Simulation summary

compound; space group; case; theory; result
In4BAs4Sb; R3m, rhombohedral; -; r²SCAN; near-Fermi-level density of states (DOS, window half-width ≈ 0.2 eV) 0.072 states/eV per atom
PtAl3; Cmcm; -; TPSS; near-Fermi-level density of states (DOS, window half-width ≈ 0.2 eV) 0.269 states/eV per atom
Sc2PN; P4/mmm, tetragonal; under an applied pressure of 3 GPa; HSE12; near-Fermi-level density of states (DOS, window half-width ≈ 0.2 eV) 0.029 states/eV per atom
VMoSi2; Pmm2, orthorhombic; -; WC; "near-Fermi-level density of states (DOS, window half-width ≈ 0.2 eV) 0.663 states/eV per atom; mean Fermi velocity ⟨v_F⟩ 3.797 10⁵ m/s"